Calculated properties

PBEsol predicts that Ga2SnTe (I-42d) has an atomic volume of 30 A^3/atom.
PBEsol predicts that MgMoBr6 (R-3) has an atomic volume of 26 A^3/atom.